Computed values

the gas-phase protolysis Al(CH3)ClF + HF → AlClF2 + CH4 by ωB97X-D3(BJ) -> r(Al–F) for the bond formed in the first product 1.64 Å, first-product Mayer bond order for the newly created Al–F bond 1.15, first product's Hirshfeld charge on aluminum 0.75 e, length of the newly formed H–C bond in the second product 1.10 Å, Mayer bond order of the new H-C bond in the second product 1.00
an intermediate of the gas-phase ligand exchange WHF5 + AlH3 → WH2F4 + AlH2F, singlet, with both the old and the new bonds by ωB97X-D3(BJ) -> aluminum–fluorine distance for the bond that the reaction forms 1.78 Å, Mayer bond order (MBO) of the Al–F bond created during the reaction 0.67
activated complex through which AlF3 and BBr3 exchange ligands in the gas phase to form AlBrF2 and BBr2F, S = 0 pathway, step 2 of 2 by ωB97X-D3(BJ) -> Al–F distance (bond broken in the reaction) 1.88 Å, Mayer bond order (MBO) of the Al–F bond cleaved during the reaction 0.49, B–Br distance (bond broken in the reaction) 2.45 Å, Mayer bond order (MBO) of the B–Br bond cleaved during the reaction 0.47, aluminum–bromine distance for the bond that the reaction forms 2.31 Å, Mayer bond order (MBO) of the Al–Br bond created during the reaction 0.90
post-reaction complex of the ligand exchange AlH2F + SiH4 → AlH3 + SiH3F in the gas phase, spin multiplicity 1 by ωB97X-D3(BJ) -> Al–F distance (bond broken in the reaction) 2.03 Å, Mayer bond order (MBO) of the Al–F bond cleaved during the reaction 0.30, Si–H distance (bond broken in the reaction) 2.78 Å, Mayer bond order (MBO) of the Si–H bond cleaved during the reaction 0.06, aluminum–hydrogen distance for the bond that the reaction forms 1.61 Å, Mayer bond order (MBO) of the Al–H bond created during the reaction 0.89
the reactant complex of the gas-phase ligand exchange AlHF2 + AlH3 → AlH2F + AlH2F, singlet by ωB97X-D3(BJ) -> Al–F distance (bond broken in the reaction) 1.65 Å, Mayer bond order (MBO) of the Al–F bond cleaved during the reaction 1.12, Al–H distance (bond broken in the reaction) 1.75 Å, Mayer bond order (MBO) of the Al–H bond cleaved during the reaction 0.46, aluminum–hydrogen distance for the bond that the reaction forms 1.71 Å, Mayer bond order (MBO) of the Al–H bond created during the reaction 0.49